crystal & space group & method & result \\
\hline
Zr3RuIr2Ga3 & P-62m & DFT (r2SCAN) & states at Fermi level with spin-orbit coupling 0.57 per eV per atom \\
Mg5IrPd4 & P4/mmm & DFT (r2SCAN) & states at Fermi level with spin-orbit coupling 0.28 per eV per atom \\
Ir$_3$Mn & Pmm2, no. 25 & DFT (r2SCAN) & states at Fermi level with spin-orbit coupling 0.76 per eV per atom; cohesive energy with spin-orbit coupling 5.82 eV/atom \\
ordered W$_{0.75}$Mo$_{0.25}$B & Imm2, no. 44 & DFT (r2SCAN) & states at Fermi level with spin-orbit coupling 0.29 per eV per atom \\